First-principles data

Compound  Space group  Method  Result
CsCl-type TlBr  -  r2SCAN+rVV10  NN Tl–Br separation 3.42 Å
Cs2NpSe3  C2/m  r2SCAN+rVV10  NN Np–Se separation 2.86 Å; NN Cs–Se separation 3.37 Å
Ta3PdAl2C  Fd-3m  DFT-r2SCAN  NN Ta–C separation 2.18 Å; NN Pd–Al separation 2.55 Å
La3Sc2Sn3  P63/mcm  DFT-r2SCAN  NN La–Sn separation 3.20 Å; Sc–Sc nearest-neighbor distance 3.25 Å
Sc4Ni3  C2/m  DFT-r2SCAN  NN Sc–Ni separation 2.49 Å
Tl2Cu3Br8  C2/m  r2SCAN+U+rVV10  NN Cu–Br separation 2.43 Å; NN Tl–Br separation 2.76 Å
Zr2Cu4As5  I4/mmm  DFT-r2SCAN  NN Cu–As separation 2.45 Å; As–As nearest-neighbor distance 2.69 Å; NN Zr–As separation 2.83 Å
PdCrBr6  C2/m  r2SCAN+U+rVV10  NN Pd–Br separation 2.45 Å; NN Cr–Br separation 2.50 Å